First-principles data

baddeleyite (zirconium(IV) oxide), O–Hf complex (O_i–Hf_Zr), charge -2, atom: Zr with 8 O at 2.07 to 2.40 Å, 2.1 Å from the defect by DFT (r2SCAN) → QTAIM atomic charge of Zr in the ground state 2.63 e, defect-induced change in the Bader charge on zirconium -0.03 e